vdW-DF2 predicts that CH3 adsorbed on TiN(111) with a full monolayer of NH at the next N lattice sites (molecular adsorption, coverage 1.08 nm⁻²) (remark: not checked against measurements; an idealized termination; at best metastable, as a reacted form is lower in r2SCAN+rVV10; a bond of the surface opens) has an E_ad (negative values indicate attraction to the surface) of -0.99 eV. r2SCAN+rVV10 gives the band of the rock of CH3 bonded to N (mixed with the rock of CH3 bonded to C; the 3rd highest in wavenumber of 3 such; 3 modes per cell) at the reacting site after the step Hf(NEtMe)4 → Hf(NEtMe)3* + NEtMe* on bare (0001) surface of β-Si3N4 (supercell cross-section 1.5 nm²) (remark: the product may have lower forms) a band composition (share of the assigned motion) of 34 %. a collision-limit estimate on ωB97M-V//PBE0-D3(BJ) predicts that the gas-phase reaction BMe2(CH2Ph) → BMe2 + CH2Ph (remark: not checked against measurements) has a common logarithm of an upper bound on the high-pressure-limit rate constant in s⁻¹ at 200 °C of -23.2, a common logarithm of an upper bound on the high-pressure-limit rate constant in s⁻¹ at 300 °C of -15.6 and a common logarithm of an upper bound on the high-pressure-limit rate constant in s⁻¹ at 400 °C of -10.3. LAK on r2SCAN geometries gives a Ga atom (bonded to 4 O; 3.90 Å from the defect) (the lower in coupling of 2 such) at an O vacancy holding one H (charge -1; as H on metal; the missing O was bonded to 3 Ga; nearest metals Ga at 1.5 Å, Ga at 1.6 Å, Ga at 2.1 Å, Ga at 2.7 Å and Ga at 3.4 Å) in amorphous In-Ga-Zn-O (In:Ga:Zn = 1:4:1) (remark: such values missed their lab check; a learned potential made the glass; metals trap two of the electrons, and in HSE06 such forms are almost never as stable as charge +1) a ⁷¹Ga quadrupolar coupling constant C_Q of 17.0 MHz. r2SCAN+rVV10 predicts that the etch step (*Si)3SiH + Cl2(g) → (*Si)2SiHCl + *SiCl (Cl2 breaking the Si-Si back bond) on Si(111) with a full layer of H, one on each top Si atom (1.15 nm^2 surface supercell) (remark: not checked against measurements; a ligand bridges two atoms, which the equation doesn't show; other bonds change too) has a reaction energy from the separated reactants to the product of -0.61 eV. r2SCAN + SOC predicts that Hf5Sn4 [P63/mcm] (geometry optimized at the r²SCAN level) has a ballistic conductance per unit area across the (0001) plane of 0.394 ×10¹⁵ S/m², a ballistic conductance per unit area across the (10-10) plane of 0.250 ×10¹⁵ S/m², a ballistic conductance per unit area across the (11-20) plane of 0.254 ×10¹⁵ S/m² and a ballistic conductance per unit area across the (10-11) plane of 0.353 ×10¹⁵ S/m². rev-vdW-DF2 gives the reaction MoH(CO)* → Mo(CO)* + H* on Mo(110) a Mo-H bond length in the transition state (breaking bond) of 3.00 Å, a magnitude of the imaginary vibrational wavenumber at the saddle point, slab kept rigid of 693 cm⁻¹, a Bader charge on the adsorbate in the transition state (net) of -1.11 e and a ZPE difference between transition state and initial state of -0.05 eV. DFT (r2SCAN) gives a rhenium-for-tungsten substitution (ReW) in 2H-tungsten diselenide (2H polytype, experimental lattice constants, charge state +1) a mean Bader charge on 6 Se atoms at 2.5 Å from the defect centre of -0.44 e, a mean Bader charge on 6 W atoms at 3.3 Å from the defect centre of 1.11 e and a mean Bader charge on 3 Se atoms at 4.1 Å from the defect centre of -0.53 e. r2SCAN+rVV10 predicts that the etch step (*O)3Si(NH2) + HF(g) → (*O)2SiF(NH2) + *OH (HF breaking the Si-O back bond) on SiO2(101) surface in the α-cristobalite phase with a silanol number of 4.9 OH/nm² (single silanols) (supercell cross-section 1.63 nm²) has a slab HOMO energy vs. vacuum before the reaction step of -7.46 eV, a vacuum-referenced lowest unoccupied eigenvalue of the slab prior to the step of -1.41 eV and an out-of-plane dipole change per cell at the transition state (relative to the surface before reaction, positive outwards) of -0.11 e Å. RPBE//rev-vdW-DF2 predicts that the reaction Sc(acac)3(g) + 3 [AlH(CH3)2]2(g) → Al3Sc(s) + 3 Al(acac)(CH3)2(g) + 6 CH4(g) (acac: acetylacetonate) (remark: this method missed its lab check, putting depositions too far uphill) has an electronic energy change of the reaction, ΔE of -4.24 eV, a reaction Gibbs energy at 200 °C with all gaseous species at partial pressures of 1 bar of -6.46 eV, a reaction Gibbs energy at 300 °C with all gaseous species at partial pressures of 1 bar of -6.98 eV and a reaction Gibbs energy at 400 °C with all gaseous species at partial pressures of 1 bar of -7.49 eV. r2SCAN+rVV10 gives reconstructed hydroxylated hexagonal La2O3(0001) (OH-terminated) with 5.0 OH/nm² replaced by Cl (1.20 nm^2 surface supercell) (remark: a rebuilt layer, which a real surface needn't reach) a change in vacuum level on surface modification, aligned to the potential in the slab interior of 2.15 eV. PBE0-D3(BJ)/SMD//B3LYP-D4 predicts that Si-N bond breaking by HF + H3O⁺ (aqueous, SiO_xN_y cluster model Si(OSiH3)3-NHSiH3) (associative mechanism, 3 additional explicit waters, preformed etchant complex at 1 mol/L) (remark: this method missed its lab check) has a free energy of the pre-reaction complex with respect to the isolated reactants at 25 °C of 21.4 kJ/mol, a G_rel of the 1st TS (Si–F formation with 2-fold H transfer, 25 °C, separated reactants as reference) of 42.7 kJ/mol, a free energy of the adduct intermediate relative to the isolated reactants at 25 °C of 0.0 kJ/mol, a ΔG_TS2 relative to the free reactants (Si-N breaking, T = 25 °C) of 12.9 kJ/mol and a ΔG(separated reactants → product complex) at 25 °C of -38.7 kJ/mol.